DFT results

Hf2S (dihafnium sulfide) in P6_3/mmc, molybdenum-for-hafnium substitution (Mo(Hf)), 1 out of 16 by rMS-RPBEl (remark: doubtful: it includes the strain energy of another functional's geometry) -> energy of substitution 2.00 eV
Zr8Ni3Au in C222, Pt substituting for Ni (site 1 of 3), 1 in 9 by r²SCAN -> energy of substitution -1.66 eV
Ni2AgCuAl6 in P3m1 by mBEEF (remark: doubtful: it includes the strain energy of another functional's geometry) -> formation energy from the elements -0.43 eV atom⁻¹
(001) intermetallic Zr3Au2Zn4 surface in C2/m, 14.0 Å slab by PET-OMat-S (machine-learned potential) -> surface formation energy 1.23 J/m^2
NbSe5 in Cmcm, sheet, 2 layers by HSE06+D3(BJ) -> average DOS within approximately ±0.2 eV of the Fermi level 0.224 states/eV per atom
CoAg4Al3 in R3m by GGA-PBEsol -> unit-cell edge length a 2.845 Å, lattice parameter c 52.13 Å
RbBS3 in P2_1/c, barium-for-rubidium substitution (Ba(Rb)), 1 out of 8 by SevenNet-0 (machine-learned potential) -> energy of substitution -1.69 eV
intermetallic Sc2ZrGa2, (101)-oriented film, thickness t ≈ 12 Å (ordered-cell indices), In substitution at the outermost Ga sites by GGA-PBEsol -> average DOS within approximately ±0.2 eV of the Fermi level 1.086 states/eV per atom
intermetallic NpAl3 in Pm-3m, neutral aluminum vacancy (V(Al)), 32 atoms per supercell by vdW-DF2 (remark: doubtful) -> total spin magnetic moment of the cell 0.004 Bohr magnetons, highest spin magnetic moment among all atomic sites 3.732 Bohr magnetons
ramsdellite titania in Pnma, calcium-for-titanium substitution (Ca(Ti)), with 25% calcium by DD-PBE0 (remark: doubtful) -> theoretical max. energy gap near EF 1.917 eV; vs experiment: TiO2 (TiO2(B)): band gap = 3.0 eV (n-type)
stannite CCdTS in I-42m by r²SCAN -> unit-cell edge length a 5.586 Å, lattice parameter c 10.87 Å; vs experiment: a = 5.586 Å (tetragonal)
MgCdZnS3 in Cm, neutral S vacancy (next to 2 Cd, 1 Mg and 1 Zn), 36-atom cell, from the pure elements by r2SCAN+D3(BJ)-ATM (remark: doubtful: it includes the strain energy of another functional's geometry) -> defect formation enthalpy ΔHf 3.48 eV
Cd3S2Te in Fdd2 by PET-MAD-S 1.6 (machine-learned potential) -> average volume per atom 28.3 Å³ per atom
In2AlAs3 (indium aluminum arsenide) in P-3m1, neutral arsenic vacancy (V(As)) (next to 6 In), 24 atoms per supercell by GGA-PBEsol (remark: doubtful) -> average DOS within approximately ±0.4 eV of the Fermi level 0.372 states/eV per atom
Ba2SrTaO6 (barium strontium tantalum oxide) in P2_1/c, fluorine-for-oxygen substitution (F(O)) (site 2 of 3), 1 out of 24 by r²SCAN -> unit-cell edge length a 6.157 Å, b-axis lattice constant 6.157 Å, lattice parameter c 10.58 Å, average nearest-neighbor distance at the doped site 2.269 Å, per-atom volume change ΔV/V0 -0.002 %
Zr2Ti4NbN7 (zirconium titanium niobium nitride) in R-3m, oxygen-for-nitrogen substitution (O(N)) (site 2 of 4), with 14.3% oxygen by GGA-PBEsol -> average DOS within approximately ±0.4 eV of the Fermi level 0.425 states/eV per atom